DFT results

RbFeCl₃ (P6₃/mmc), +2% biaxial strain in the (0001) plane, other dimensions held
functional: r2SCAN
mean distance to the nearest neighbour: 2.712 Å
shortest distance from Cl to its first shell of neighbours: 2.482 Å
longest distance from Cl to its first shell of neighbours: 2.482 Å

YAlO3 (R-3c)
functional: PBE
energy of formation: -3.26 eV/atom
measured: YAlO3 (perovskite, Pnma): formation enthalpy = -1813.4 kJ/mol (298 K)

TaIrTe₄ (Pmn2₁), +1% biaxial strain in the (001) plane
functional: r2SCAN+D3(BJ)
computed band gap: 0.00 eV

W₂Si₃C₅ (I4̄m2)
functional: r2SCAN
energy of formation: 0.12 eV/atom

ordered Hf₀.₃₇₅Zr₀.₆₂₅N (P6̄m2), +0.75% uniaxial strain along [0001]
functional: LDA
volume: 11.5 Å³/atom

Sc₂Ge₂Te₅ (P3̄m1), -1% biaxial strain in the (0001) plane
functional: rVV10
lattice constant a: 4.192 Å
lattice constant c: 17.38 Å
density: 5.482 g/cm³
mean distance to the nearest neighbour: 2.947 Å
shortest distance from Ge to its first shell of neighbours: 3.004 Å
longest distance from Ge to its first shell of neighbours: 3.032 Å

Mn₃Fe₃Ge₂ (P6̄m2), -1.5% uniaxial strain along [0001]
functional: CHGNet 0.3.0 (machine-learned potential)
volume: 12.0 Å³/atom

Ba₂ZrPbO₆ (Fm3̄m), +1.5% biaxial strain in the (111) plane
functional: r2SCAN+rVV10
hole mass (harmonic mean over directions): 1.321 m_e